DFT results

* amorphous InGaZnO4 (cooled at 3 K/ps), Ga atom (bonded to 5 O at 1.85 to 2.13 Å), defect-free, quenched sample 5: HSE06 on r²SCAN geometries (remark: such values missed their lab check; a learned potential made the glass) ⁷¹Ga NMR quadrupolar coupling parameter C_Q 26.7 MHz